transition-state theory on PBEsol gives a lone Pd adatom at a square-microfaceted A step on Pt(111) (remark: the same calculation in r2SCAN+rVV10 missed its lab check on barriers) a terrace diffusion hop rate per path at 25 °C of 3.8e+08 s⁻¹, a terrace diffusion hop rate per path at 100 °C of 2.1e+09 s⁻¹, a terrace diffusion hop rate per path at 250 °C of 1.5e+10 s⁻¹ and a terrace diffusion hop rate per path at 400 °C of 4.6e+10 s⁻¹.
transition-state theory on RPBE with r2SCAN+rVV10's prefactor gives an adsorbed Mg monomer at a type-B step (triangular microfacet) on Au(111) (remark: the same calculation in r2SCAN+rVV10 missed its lab check on barriers; only a scale, as the barrier is under 3 kT) a terrace diffusion hop rate per path at 250 °C of 2.2e+11 s⁻¹ and a terrace diffusion hop rate per path at 400 °C of 3.6e+11 s⁻¹.
transition-state theory on RPBE with r2SCAN+rVV10's prefactor gives a lone Zn adatom at a square-microfaceted A step on Ag(111) (remark: the same calculation in r2SCAN+rVV10 missed its lab check on barriers; only a scale, as the barrier is under 3 kT) a terrace diffusion hop rate per path at 25 °C of 2.6e+11 s⁻¹, a terrace diffusion hop rate per path at 100 °C of 3.7e+11 s⁻¹, a terrace diffusion hop rate per path at 250 °C of 5.5e+11 s⁻¹ and a terrace diffusion hop rate per path at 400 °C of 6.9e+11 s⁻¹.
transition-state theory on PBEsol with r2SCAN+rVV10's prefactor gives a lone Co adatom at a square-microfaceted A step on Os(0001) (remark: the same calculation in r2SCAN+rVV10 missed its lab check on barriers) a terrace diffusion hop rate per path at 25 °C of 81000 s⁻¹, a terrace diffusion hop rate per path at 100 °C of 2.7e+06 s⁻¹, a terrace diffusion hop rate per path at 250 °C of 1.5e+08 s⁻¹ and a terrace diffusion hop rate per path at 400 °C of 1.4e+09 s⁻¹.
transition-state theory on r2SCAN+rVV10 predicts that a single Al adatom at an In-substituted A-type step of Al(111), with every second edge atom replaced by In (remark: this method missed its lab check on barriers; the adatom is metastable, as it's lower once it enters or rearranges the surface; the added element's arrangement is assumed; only a scale, as the barrier is under 3 kT) has a terrace diffusion hop rate per path at 25 °C of 4e+11 s⁻¹, a terrace diffusion hop rate per path at 100 °C of 6.2e+11 s⁻¹, a terrace diffusion hop rate per path at 250 °C of 1e+12 s⁻¹ and a terrace diffusion hop rate per path at 400 °C of 1.3e+12 s⁻¹.